When ordered HgTe<sub>0.25</sub>Se<sub>0.75</sub> (P-43m, no. 215) is calculated with revTPSS (remark: doubtful: it includes the strain energy of another functional's geometry), the excess enthalpy over a mechanical mixture of F-43m HgTe and F-43m HgSe is 6.780 meV atom⁻¹. We ran revTPSS on ordered HgTe<sub>0.75</sub>Se<sub>0.25</sub> (P-43m, no. 215) (remark: doubtful: it includes the strain energy of another functional's geometry) and found that its excess enthalpy over a mechanical mixture of F-43m HgTe and F-43m HgSe is 7.142 meV atom⁻¹.